2nd TS of Ge-O scission in GeO2 wet etching (etchant HF, water solvent, cluster model Ge(OH)3-OGe(OH)3), 4 further explicit waters, etchant at 1 mol/L, associative path; at this point: Ge-O breaks and H transfer | B3LYP-D4/C-PCM | interatomic distance r(Ge-O) for the bond to the departing group: 2.049 angstrom | imaginary frequency magnitude: 667 1/cm